crystal, functional, distance to the nearest Cu atom (at the step's foot) [Å], Bader charge (at the step's foot) [e], magnitude of its Hirshfeld spin moment (at the step's foot) [μB]
a single Mg adatom at a B step (with a triangular microfacet) of Cu(111), r²SCAN+rVV10, 2.60, 1.31, 0.00